Calculated properties

[BLYP] Ag3Cu2 (space group P-3m1): density of states within about 0.4 eV of the Fermi level = 0.286 states/eV per atom
[DFT (PBEsol)] Sr4HfCoO8 (space group Cmmm), neutral vacancy on the strontium sublattice (VSr) (site 1 of 2), 28-atom cell: density of states within about 0.4 eV of the Fermi level = 0.395 states/eV per atom, spin polarisation near the Fermi level = -75.22 %, net spin moment of the cell = 4 μB, largest spin moment on one atom = 1.209 μB
[DFT (r2SCAN)] Pt2CuGa (space group I4/mmm), neutral vacancy on the gallium sublattice (VGa), 32-atom cell: density of states within about 0.4 eV of the Fermi level = 0.295 states/eV per atom
[rev-vdW-DF2+SOC] UPt4B (space group P6/mmm): density of states within about 0.4 eV of the Fermi level = 1.162 states/eV per atom, largest spin moment on one atom = 1.677 μB, largest orbital moment on one atom, in size = 2.260 μB
[DFT (r2SCAN)] Mg5CuZn4 (space group P4/mmm), neutral Zn-on-Mg antisite (site 3 of 3), 40-atom cell: density of states within about 0.4 eV of the Fermi level = 0.275 states/eV per atom
[DFT (LDA)] TiMoC (space group R3m), Nb substituting for Mo (site 2 of 2), 1 in 8: density of states within about 0.4 eV of the Fermi level = 0.793 states/eV per atom
[TASK] Ba2Pt3AgSn4 (space group P-4m2), substitutional cadmium on the tin site (CdSn) (site 1 of 3), 1 in 16: density of states within about 0.4 eV of the Fermi level = 0.447 states/eV per atom
[HSEsol] LaIr2Al3 (space group P6/mmm), Y substituting for La, 1 in 6: density of states within about 0.4 eV of the Fermi level = 0.351 states/eV per atom
[hybrid DFT (HSE06)] YRu2Zn2C (space group P4/mmm), substitutional indium on the zinc site (InZn), 25% In: density of states within about 0.4 eV of the Fermi level = 0.287 states/eV per atom
[DFT (r2SCAN)] Ba3In3Ga2 (space group P63/mmc), neutral In-on-Ga antisite, 32-atom cell: density of states within about 0.4 eV of the Fermi level = 0.473 states/eV per atom
[DFT (r2SCAN)] ordered ZrTe0.25Se0.75 (space group Pmm2): density of states within about 0.4 eV of the Fermi level = 0.425 states/eV per atom, highest zone-centre vibration of the computed cell = 233.6 cm⁻¹
[HSE12s] Zr4GeP2 (space group P21/m): density of states within about 0.4 eV of the Fermi level = 0.377 states/eV per atom